Ca2MgSn2 (P4/mbm) was studied in r2SCAN, where its mean Bader basin volume (Ca) equals 16.0 Å³, its mean Bader basin volume (Mg) equals 13.5 Å³ and its mean Bader basin volume (Sn) equals 48.8 Å³.
Within r2SCAN, BaAg6Se4 (P-6m2) is found to have a mean Bader basin volume (Ag) of 19.6 Å³, a mean Bader basin volume (Ba) of 25.7 Å³ and a mean Bader basin volume (Se) of 25.4 Å³.
Within r2SCAN, Li5InCl8 (F-43m) is found to have a mean Bader basin volume (Li) of 3.7 Å³, a mean Bader basin volume (In) of 17.5 Å³ and a mean Bader basin volume (Cl) of 32.2 Å³.
Na2TlScBr6 (R3) was studied in r2SCAN+rVV10, where its mean Bader basin volume (Na) equals 9.6 Å³, its mean Bader basin volume (Tl) equals 32.6 Å³, its mean Bader basin volume (Sc) equals 10.5 Å³ and its mean Bader basin volume (Br) equals 40.4 Å³.